| formula | system | functional | remark | ⁹¹Zr isotropic hyperfine coupling constant [MHz] |
|---|---|---|---|---|
| monoclinic zirconium dioxide | nitrogen–lanthanum defect pair (N$_\text{O}$–La$_\text{Zr}$), charge -1, spin 1/2, on the O site with 4 Zr at a mean 2.21 Å, about C1 symmetry, nucleus: Zr with 6 O at 2.06 to 2.26 Å and 1 N at 2.28 Å, 2.28 Å from the atom with the most spin | DD-PBE0 on HSE06 geometries | this charge is never the stable one; the isotropic part is numerically unsure by about 3 MHz; the isotropic part lacks core polarization | 9.83 |